Calculations on Sr2LaPaN4 (P2/m) with DFT-r2SCAN yield an effective electron mass at 2° to the a* axis of 0.46 m_0, a b-axis electron effective mass of 0.58 m_0 and an electron m* at 2° relative to the c axis of 0.62 m_0.
Calculations on CrBaO$_{4}$ (Cmcm) with DFT-r2SCAN yield a m$_{e}$* along c of 1.6 m_0, an electron effective mass along a of 1.7 m_0 and a b-axis electron effective mass of 1.8 m_0.
Calculations on IrLi$_{6}$CsO$_{6}$ (R$\bar{3}$m) with DFT-r2SCAN yield a conduction-band effective mass parallel to the ab plane of 11 m_0 and a m$_{e}$* along c of 20 m_0.
With r2SCAN+rVV10, we obtain for C$_{10}$H$_{3}$Cl$_{6}$NO (P2$_{1}$) a b-axis electron effective mass of 4.2 m_0, a m$_{e}$* at 2° from a of 6.8 m_0 and an electron effective mass along a direction 2° from the reciprocal axis c* of 10 m_0.
Calculations on AgFeGe2O6 (C2/c) with r2SCAN+U yield a m$_{e}$* (5° from [101]) of 16 m_0 and an electron m* at 20° relative to the c axis of 32 m_0.
Calculations on NbCa$_{7}$Si$_{2}$N$_{9}$ (P2$_{1}$/m) with DFT-r2SCAN yield a b-axis electron effective mass of 0.39 m_0, an electron m* at 40° relative to the c axis of 0.95 m_0 and an effective electron mass at 40° to the a* axis of 2.4 m_0.
Calculations on SrNa$_{2}$Br$_{4}$ (Imma) with r2SCAN+rVV10 yield a b-axis electron effective mass of 0.36 m_0, a m$_{e}$* along c of 0.38 m_0 and an electron effective mass along a of 0.38 m_0.
Calculations on Li3CuS2 (Ibam) with DFT-r2SCAN yield an electron effective mass along a of 0.36 m_0, a m$_{e}$* along c of 0.39 m_0 and a b-axis electron effective mass of 0.41 m_0.
With DFT-r2SCAN, we obtain for In$_{2}$Ba$_{2}$O$_{5}$ (C2/m) an electron effective mass along a direction 4° from the reciprocal axis c* of 0.46 m_0 and an electron effective mass perpendicular to that direction of 0.30 m_0.
Calculations on Ti$_{2}$AlO$_{5}$ (Cmcm) with r2SCAN+U yield a m$_{e}$* along c of 2.0 m_0, an electron effective mass along a of 2.0 m_0 and a b-axis electron effective mass of 3.3 m_0.
With r2SCAN+U, we obtain for FeMgP$_{2}$O$_{7}$ (P$\bar{1}$) an electron effective mass along a direction 11° from the reciprocal axis c* of 6.4 m_0, an electron effective mass at 15° from the normal to the ac plane of 9.3 m_0 and a m$_{e}$* at 18° from a of 23 m_0.
With DFT-r2SCAN, we obtain for CdNa$_{2}$OTe (P4/mmm) a conduction-band effective mass parallel to the ab plane of 0.17 m_0 and a m$_{e}$* along c of 0.21 m_0.